Calculated properties

## Au2HfAl (Fm-3m), relaxed using the r2SCAN functional
DFT (PBEsol) results
remark: the lattice has imaginary phonons at 295 K in one or more functionals
ballistic conductance per area (across the (001) plane): 0.528 ×10¹⁵ S/m²
ballistic conductance per area (across the (110) plane): 0.556 ×10¹⁵ S/m²
ballistic conductance per area (across the (111) plane): 0.588 ×10¹⁵ S/m²

## jacutingaite (HgPt2Se3), relaxed using the r2SCAN functional
DFT (r2SCAN) results
ballistic conductance per area (across the (0001) plane): 0.0730 ×10¹⁵ S/m²
ballistic conductance per area (across the (10-10) plane): 0.0988 ×10¹⁵ S/m²
ballistic conductance per area (across the (11-20) plane): 0.0991 ×10¹⁵ S/m²
ballistic conductance per area (across the (10-11) plane): 0.0840 ×10¹⁵ S/m²

## LaAuAl3 (I4mm), relaxed using the r2SCAN functional
DFT (PBEsol) results
ballistic conductance per area (across the (001) plane): 0.316 ×10¹⁵ S/m²
ballistic conductance per area (across the (100) plane): 0.347 ×10¹⁵ S/m²
ballistic conductance per area (across the (110) plane): 0.323 ×10¹⁵ S/m²
ballistic conductance per area (across the (101) plane): 0.348 ×10¹⁵ S/m²
ballistic conductance per area (across the (111) plane): 0.327 ×10¹⁵ S/m²

## Y2Ni2In (Cmmm), r2SCAN-relaxed structure, c < a < b
r2SCAN + spin-orbit coupling results
ballistic conductance per area (across the (001) plane): 0.501 ×10¹⁵ S/m²
ballistic conductance per area (across the (100) plane): 0.584 ×10¹⁵ S/m²
ballistic conductance per area (across the (010) plane): 0.275 ×10¹⁵ S/m²
ballistic conductance per area (across the (110) plane): 0.582 ×10¹⁵ S/m²
ballistic conductance per area (across the (101) plane): 0.624 ×10¹⁵ S/m²
ballistic conductance per area (across the (011) plane): 0.502 ×10¹⁵ S/m²